DFT results

Within HISS, a Si dangling bond (backed by three Si, a centre of the Pb family) near the interface of SiO2 on Si(001) under 1.5% biaxial tension (distance from interface 1 into the Si: 0.9 Å) (remark: one site in one model; shallow levels aren't counted) is found to have a stable charge with the Fermi level at the VBM of Si of 0.00 e and a stable charge with the Fermi level at the CBM of Si of -1 e.
Within DFT (r2SCAN), interstitial H near the interface of HfO2/SiO2 on Si(001) (6.5 Å into the Si from interface 1, the upper (001) face of Si against SiO2, bonded to 2 Si at charge +1, bonded to 1 Si at charge -1) (remark: one site in one model; shallow levels aren't counted; its depth differs with its charge) is found to have a stable charge with the Fermi level at the VBM of Si of 1 e and a stable charge with the Fermi level at the CBM of Si of -1 e.